Calculated properties

Task: estimate the HSE06 ΔSCF on r²SCAN+rVV10 geometries result for a Cl atom (bonded to Si, and to Ti of the surface) of intact adsorbed Si2Cl6 on pristine anatase TiO2(101) (surface coverage 0.86 nm⁻²) (remark: not checked against measurements; at best metastable, as a reacted form is lower).
Answer: EB(Cl 2p3/2) − EB(Cl 2p3/2, Cl bonded to Si in Si2Cl6 gas) -0.45 eV

Q: What does DD-PBE0 on HSE06 geometries give for Zr-site Ca adjacent to O-site C in monoclinic ZrO2 (space group #14) (charge -1, spin 1/2, on the O site with 3 Zr at a mean 2.09 Å, about C1 symmetry, nucleus: C with 1 O at 1.44 Å and 2 Zr at 2.15 to 2.25 Å, part of the defect and with the most spin)?
A: The A_iso(¹³C) is 72.2 MHz, the dipolar part of the ¹³C hyperfine interaction, (A∥ − A_iso)/2 is 60.9 MHz and the Voronoi spin population of the atom is 0.690 electrons.